hexagonal VCoSi in P-62m, no. 189 / DFT (PBEsol) / DOS near EF (about ±0.2 eV) 1.114 states/eV per atom
hexagonal TaNbC2 in P-6m2, no. 187, pressure: 5 GPa, input structure: P-6m2 / DFT-LDA / DOS near EF (about ±0.2 eV) 0.428 states/eV per atom / mean Fermi speed 6.163 10⁵ m/s